Computed values

formula  space group  system  method  remark  isotropic part of the ²⁹Si hyperfine tensor [MHz]  A_dip(²⁹Si) (A∥ = A_iso + 2A_dip) [MHz]
Si-I  -  gallium on a lattice site complexed with chromium at an interstitial site, charge +1, spin 2, about Cs symmetry, nucleus: Si with 3 Si at 2.34 to 2.39 Å, 1 Ga at 2.45 Å and 1 Cr at 2.76 Å, 2.76 Å from the atom with the most spin  HSE  the isotropic part lacks core polarization  -3.94  -2.07
α-quartz SiO2  P3221  Mg on Si's site next to interstitial Na, charge 0, spin 1/2, about C1 symmetry, nucleus: Si with 4 O at 1.60 to 1.62 Å, 3.47 Å from the atom with the most spin  r²SCAN on HSE06 geometries  the isotropic part lacks core polarization  17.6  -0.92